Computed values

Task: estimate the rev-vdW-DF2 result for the reaction cyclo[CCHCHCHCH]* → cyclo[CCCHCHCH]* + H* on Si-terminated ZrSi2(021) (axes c < a < b) (remark: this method missed its lab check).
Answer: forward activation barrier from the adsorbed reactant 0.83 eV

Task: estimate the PBEsol on rescaled r²SCAN geometries result for F trapped at a vacancy in Ag (Fm-3m) (F next to 12 Ag) (remark: not checked against measurements).
Answer: binding energy of interstitial fluorine to the vacancy excluding ZPE (positive for attraction) 1.60 eV

Task: estimate the BEEF-vdW on rev-vdW-DF2 geometries result for an ordered monolayer of the phosphonic acid C4H11O3P (R-PO(OH)2 → RPO3H* + ½ H2, R = butyl) on (110) face of bare tungsten (remark: this kind of calculation missed its lab check).
Answer: surface coverage that minimizes the energy per molecule (out of 3.54, 4.04 and 4.72) 4.72 molecules/nm²

Q: What does rev-vdW-DF2 give for RuO4 adsorbed on bare Rh(111) (coverage 1.01 per nm², intact) (remark: partly dissociated, with a bond stretched by over 18%; at best metastable, as a reacted form is lower in r2SCAN+rVV10)?
A: The shortest bond from adsorbate Ru to surface Rh is 2.41 Å.

Q: What does RPBE//rev-vdW-DF2 give for CH$_{3}$CHCH$_{2}$ adsorbed on the Si-terminated C54 TiSi$_{2}$(111) surface (remark: the same calculation in rev-vdW-DF2 missed its lab check)?
A: The surface binding energy of the adsorbate, E$_{b}$ (negative if bound) is 0.10 eV and the formation energy referenced to gas-phase CH$_{4}$ and H$_{2}$ is 3.14 eV.

Task: estimate the transition-state theory on optB88-vdW//r²SCAN+rVV10 result for the reaction Ru(EtCp)(C7H8)* + H2 → RuH(C7H8)* + EtCpH on Cu2O(100) with 5.6 bridging OH per nm² (a model of copper's native oxide), carrying the product of Ru(EtCp)2 → C14H17Ru* + H* (by C-H scission, and then H2O leaves to the gas, taking the surface's OH with it) (at a gas pressure of 10 Pa, in a 1.43 nm² simulation cell) (remark: not checked against measurements; the precursor's own reaction is doubtful; the reference surface relaxed to a lower form; the surface rearranged as it relaxed).
Answer: log10 of the net rate per site in s⁻¹ at 150 °C, ignoring competing reactions -21.8, log10 of the net rate per site in s⁻¹ at 250 °C, ignoring competing reactions -16.1, log10 of the net rate per site in s⁻¹ at 350 °C, ignoring competing reactions -12.2 and log10 of the net rate per site in s⁻¹ at 450 °C, ignoring competing reactions -9.6

Task: estimate the HSE06-D3(BJ)//r²SCAN+rVV10 result for the reaction [C4H9S]* + MoO2Cl2 → Cl* + [C4H9S]MoO2Cl at a full inhibitor layer of butanethiol (bound by BuSH + OH* → C4H9S* + H2O; 5.2 per nm²), less one molecule per cell, on amorphous InGaZnO$_{4}$ with 6.9×10¹⁴ OH/cm² (1.16 nm² supercell) (remark: not checked against measurements; one patch of a glass that a learned potential made; the slab has a lower form).
Answer: reaction energy from the separated reactants to the adsorbed products -0.84 eV

Task: estimate the LAK on r²SCAN geometries result for an O atom (bonded to 4 In; 3.06 Å from the defect) at interstitial H (charge +1; as a hydroxyl; nearest metals In at 2.5 Å, In at 2.6 Å, In at 2.7 Å, In at 2.8 Å and In at 3.0 Å) in amorphous In2O3 (remark: such values missed their lab check; a learned potential made the glass).
Answer: ¹⁷O quadrupole coupling constant (C_Q) 3.59 MHz

Task: estimate the r²SCAN result for a Ga atom (neighbours O at 1.83, 1.85 and 1.89 Å; H at 1.61 Å; nearest metal Ga at 2.98 Å; 1.61 Å from the defect) at an O vacancy holding one H (charge +1; as H on metal; the missing O was bonded to 1 In, 2 Ga and 1 Zn; nearest metals Ga at 1.8 Å, In at 2.0 Å, Ga at 2.5 Å, Zn at 2.6 Å and Ga at 3.7 Å) in amorphous multicomponent oxide with In, Ga and Zn cations in a mole ratio of 1:2:1 (remark: not checked against measurements; a learned potential made the glass; without the cell's charged background, about 0.2 eV higher per unit of positive charge; with the core hole its sign may differ).
Answer: Ga 1s XPS binding energy shift (initial-state approximation) referenced to the mean of all Ga sites in the defect-free film 0.12 eV and initial-state Ga 1s core-level binding energy shift relative to the same atom in the defect-free structure 0.39 eV

Q: What does r²SCAN ΔSCF on r²SCAN+rVV10 geometries give for an F atom (bonded to 2 Al of the surface) of reacted PF5 (split into F4HOP (with OH from the slab, with no bond to the surface) and F (on Al)) on hydroxylated α-Al$_{2}$O$_{3}$(0001) surface with 15.3 bridging OH groups per nm² (0.73 nm⁻² coverage) (remark: its lab check passed, but had no case like this; other products may be lower)?
A: The fluorine 1s ionisation energy referred to the adsorbate-free surface's vacuum level after calibration against a single measured line is 689.50 eV.

Task: estimate the ωB97X-D3(BJ) result for gaseous PdF2 (name: palladium difluoride) (remark: a ground state's spin is unsure).
Answer: Pd(center)–F(ligand) distance 1.872 Å and angle F-Pd-F 180 deg

Q: What does HSE give for W at the Si position in 4H-silicon carbide (P6$_{3}$mc, hexagonal) (lowest-energy configuration for each charge state) (remark: not checked against measurements)?
A: The Ω$_{rel}$ at q = 0 is 7.8 Å^3, the dE_f/dε for biaxial strain in the (001) plane, tension positive, q = 0 is -249 meV/% and the strain coefficient of the formation energy for uniaxial stress along [100], tension positive, charge state q = 0 is -98 meV/%.